TaNbPt2Pd8 (space group C2/m) / PBEsol / D(E) averaged from about 0.4 eV below to about 0.4 eV above EF: 0.659 states/eV per atom / Hill-averaged shear modulus GH: 90.96 GPa / E_Hill: 240.5 GPa / maximum zone-centre phonon frequency ω_max of the modelled cell: 219.0 cm-1 / E_mix (ref. NbPtPd4 and TaPtPd4, both Cmmm): 0.058 meV/atom / Poisson's ratio (Hill): 0.322
SrLaAg2Sb2 (space group P-3m1) / PET-MAD-S 1.6 (machine-learned potential) / enthalpy of formation: -0.8 eV atom⁻¹